Simulation summary

Ta2AlC (P63/mmc), Cd on Al's site by r2SCAN (remark: not checked against measurements) -> heat of solution of cadmium (references: bulk Cd and bulk Al) 1.11 eV
amorphous La2Si2O7, one Ar atom, at one cell's lowest site, centred 2.89 Å from the nearest atom of the undisturbed glass, closest contact Ar to O 2.99 Å by rev-vdW-DF2 on r2SCAN+rVV10 geometries (remark: not checked against measurements; a learned potential made the glass) -> incorporation energy E_inc (free-gas reference, negative means bound) -0.04 eV
Ti2AlC (P63/mmc), Ga(C) by r2SCAN (remark: not checked against measurements) -> heat of solution of gallium (references: bulk Ga, diamond-phase carbon) 5.07 eV
amorphous SiO2 network averaging 1/6 OH group per Si atom (model stoichiometry Si36O75H6), one Cl2 molecule, most stable site in a single supercell, center 3.03 Å from the nearest unperturbed host atom, shortest guest–host distance d(Cl–H) = 2.29 Å by r2SCAN+rVV10 (remark: not checked against measurements; the glass is a bond-switching model) -> incorporation energy E_inc (free-gas reference, negative means bound) -0.62 eV, zero-point energy correction to the solution energy 0.03 eV
Ta (Im-3m), interstitial Cr by optB86b-vdW on r2SCAN geometries (remark: not checked against measurements) -> dissolution energy of Cr, referenced to bulk Cr 3.69 eV
Si30B8O72 glass (a borosilicate with cation ratio B:Si = 4:15), one NH3 molecule, most stable site in a single supercell, center 2.13 Å from the nearest unperturbed host atom, shortest guest–host distance d(N–B) = 1.64 Å by r2SCAN+rVV10 (remark: not checked against measurements; the glass is a bond-switching model) -> incorporation energy E_inc (free-gas reference, negative means bound) -1.05 eV, zero-point energy correction to the solution energy 0.18 eV
MoSi2 (molybdenum disilicide) (I4/mmm), Fe(Si) by RPBE on r2SCAN geometries (remark: not checked against measurements; may not be converged with the cell's size) -> heat of solution of iron (references: bulk Fe and bulk Si) 1.86 eV
RuSi (ruthenium monosilicide) (Pm-3m), Au(Ru), Δμ_i ≤ 0 and vacancy E_f ≥ 0 as the only bounds on the rich limits, no limits from other compounds by optB86b-vdW on r2SCAN geometries (remark: not checked against measurements; may not be converged with the cell's size) -> defect formation energy of dissolved Au, Ru-rich chemical potentials, bulk Au reference 2.89 eV, defect formation energy of dissolved Au, Si-rich chemical potentials, bulk Au reference 2.29 eV
Ti2CN (I41/amd), Mg(i), chemically ordered alloy by r2SCAN (remark: not checked against measurements) -> dissolution energy of Mg, referenced to bulk Mg 8.82 eV
Bi_i in amorphous La2O3, q = 0, ensemble mean over amorphous models, lowest-energy site in each by r2SCAN (remark: not checked against measurements; a learned potential made the glass; the glass settled further in some cells) -> E_sol (ref. bulk Bi) 0.68 eV, solution energy relative to a free Bi atom -1.60 eV
excess Y atom dissolved in fluorosilicate glass (SiOF) at 7% F, q = 0, ensemble mean over amorphous models, lowest-energy site in each by r2SCAN+rVV10 on r2SCAN geometries (remark: not checked against measurements; the glass is a bond-switching model; charge or spin leaves the guest in some cells) -> E_sol (ref. bulk Y) 0.37 eV, solution energy relative to a free Y atom -3.97 eV
TiSi2 (titanium disilicide) (Cmcm), Ca(Ti) by RPBE on r2SCAN geometries (remark: not checked against measurements) -> heat of solution of calcium (references: bulk Ca and bulk Ti) 2.41 eV
an extra Pt atom in amorphous TaB2, relaxed from the largest voids, mean over sites by r2SCAN (remark: not checked against measurements; a learned potential made the glass) -> E_sol (ref. bulk Pt) 0.48 eV
Mo_i in amorphous Y2O3, net charge +4, Fermi energy at midgap, cell average over ground-state sites by PBEsol on r2SCAN geometries (remark: not checked against measurements; a learned potential made the glass; the glass settled further in some cells; this method may prefer other sites) -> E_sol (ref. bulk Mo) 0.90 eV, solution energy relative to a free Mo atom -6.22 eV
Au_i in amorphous ZrB2, initial guess: largest voids, structure relaxed, mean across sites by PBEsol on r2SCAN geometries (remark: not checked against measurements; a learned potential made the glass) -> E_sol (ref. bulk Au) 0.70 eV
amorphous Ta3N5, one Ar atom, at one cell's lowest site, centred 2.82 Å from the nearest atom of the undisturbed glass, closest contact Ar to N 2.90 Å by rev-vdW-DF2 on r2SCAN+rVV10 geometries (remark: not checked against measurements; a learned potential made the glass) -> incorporation energy E_inc (free-gas reference, negative means bound) 0.17 eV
Sb_i in amorphous AlN, net charge +1, Fermi energy at midgap, cell average over ground-state sites by r2SCAN (remark: not checked against measurements; a learned potential made the glass; the glass settled further in some cells) -> E_sol (ref. bulk Sb) 2.57 eV, solution energy relative to a free Sb atom 0.03 eV
extra Co atom in amorphous SiOₓ with x = 1.75, net charge +1, Fermi energy at midgap, cell average over ground-state sites by PBEsol on r2SCAN geometries (remark: not checked against measurements; the glass is a bond-switching model) -> E_sol (ref. bulk Co) 4.07 eV, solution energy relative to a free Co atom -1.75 eV
an extra Ir atom in amorphous TiO2, charge +3, Fermi level at mid-gap, mean over cells' lowest sites by PBEsol on r2SCAN geometries (remark: not checked against measurements; a learned potential made the glass) -> E_sol (ref. bulk Ir) 0.40 eV, solution energy relative to a free Ir atom -7.98 eV
Ni3Al (trinickel aluminide) (Pm-3m), Br(i), energetically most favorable site, Br–Ni coordination number 6, host Ni moved off regular sites, Br supplied by HBr releasing H2 by r2SCAN+rVV10 on rescaled r2SCAN geometries (remark: not checked against measurements; run without spin, though r2SCAN would give the crystal moments; the small cell strains the interstitial, raising its energy) -> solution energy E_sol excluding zero-point energy 6.23 eV, impurity solution energy after r2SCAN zero-point correction 6.26 eV
TaN (P-6m2), Ga on Ta's site, rich limits set by the pure elements or spontaneous vacancies, ignoring other compounds by RPBE on r2SCAN geometries (remark: not checked against measurements) -> defect formation energy of dissolved Ga, Ta-rich chemical potentials, bulk Ga reference 3.79 eV, defect formation energy of dissolved Ga, N-rich chemical potentials, bulk Ga reference 1.90 eV
Mo3Al (Pm-3n), Bi(Mo), Δμ_i ≤ 0 and vacancy E_f ≥ 0 as the only bounds on the rich limits, no limits from other compounds by PBEsol on r2SCAN geometries (remark: not checked against measurements) -> defect formation energy of dissolved Bi, Mo-rich chemical potentials, bulk Bi reference 3.91 eV, defect formation energy of dissolved Bi, Al-rich chemical potentials, bulk Bi reference 3.60 eV
HfN (hafnium nitride) (Fm-3m), Os(Hf), Δμ_i ≤ 0 and vacancy E_f ≥ 0 as the only bounds on the rich limits, no limits from other compounds by PBEsol on r2SCAN geometries (remark: not checked against measurements) -> defect formation energy of dissolved Os, Hf-rich chemical potentials, bulk Os reference 5.72 eV, defect formation energy of dissolved Os, N-rich chemical potentials, bulk Os reference 3.82 eV
WSi2 (I4/mmm), H trapped at a vacancy of W, H next to 1 Si, including the vacancy's formation, H taken from H2 gas, removed W referred to the pure element by r2SCAN+rVV10 on rescaled r2SCAN geometries (remark: not checked against measurements; vacancy energies converge slowly with the cell's size in this crystal) -> solution energy E_sol excluding zero-point energy 3.98 eV, impurity solution energy after r2SCAN zero-point correction 4.03 eV
TiAlN2 (I41/amd), Br trapped at a vacancy of N, Br next to 3 Al, 3 Ti and 10 N, vacancy formation included, Br from HBr releasing H2, removed N referenced to the pure element by r2SCAN (remark: not checked against measurements) -> solution energy E_sol excluding zero-point energy 8.49 eV, dissolution energy including zero-point vibrational energy 8.51 eV
IrO2 (iridium oxide) (P42/mnm), Ca(Ir) by optB86b-vdW on r2SCAN geometries (remark: not checked against measurements) -> heat of solution of calcium (references: bulk Ca and bulk Ir) -3.55 eV
Ta4N5 (I4/m), Fe(N), lowest-energy inequivalent site, rich limits bounded by the elemental phases or spontaneous vacancy formation, competing compounds not considered by r2SCAN (remark: not checked against measurements) -> defect formation energy of dissolved Fe, Ta-rich chemical potentials, bulk Fe reference 1.13 eV, defect formation energy of dissolved Fe, N-rich chemical potentials, bulk Fe reference 2.69 eV
MoN (Pnma), interstitial O, most stable site, O takes a site of N and pushes that atom out, O next to 6 Mo and 4 N, host N displaced off the lattice sites, O taken from H2O with release of H2 by r2SCAN+rVV10 on rescaled r2SCAN geometries (remark: not checked against measurements; the defect's cell may have distorted, which slightly raises its energy; the lowest interstitial has a host atom off its site, which may take a high barrier to reach; in the undisturbed crystal it would dissolve less, bind to vacancies much more strongly and perhaps move faster) -> solution energy E_sol excluding zero-point energy 3.32 eV, impurity solution energy after r2SCAN zero-point correction 3.09 eV
Ni_i in amorphous AlN, net charge +3, Fermi energy at midgap, cell average over ground-state sites by r2SCAN+rVV10 on r2SCAN geometries (remark: not checked against measurements; a learned potential made the glass; charge or spin leaves the guest in some cells) -> E_sol (ref. bulk Ni) 4.19 eV, solution energy relative to a free Ni atom -0.66 eV
extra Sb atom in PSG with P:Si = 1:8, net charge -1, Fermi energy at midgap, cell average over ground-state sites by DD-PBE0 on r2SCAN geometries (remark: not checked against measurements; the glass is a bond-switching model) -> solution energy relative to a free Sb atom 2.50 eV
glassy Ga2O3, one N2 molecule, most stable site in a single supercell, center 2.19 Å from the nearest unperturbed host atom, shortest guest–host distance d(N–O) = 2.51 Å by PBE0-D3(BJ) on r2SCAN+rVV10 geometries (remark: not checked against measurements; a learned potential made the glass; bonds of the glass change) -> incorporation energy E_inc (free-gas reference, negative means bound) 1.08 eV
Rh_i in amorphous La2O3, q = 0, ensemble mean over amorphous models, lowest-energy site in each by DD-PBE0 on r2SCAN geometries (remark: not checked against measurements; a learned potential made the glass; the glass settled further in some cells; an electronic state is unsure) -> solution energy relative to a free Rh atom -2.92 eV